First-principles data

* orthorhombic TiMo<sub>4</sub> intermetallic in #69: EAM (force field) mean atomic volume 16.0 Å³/atom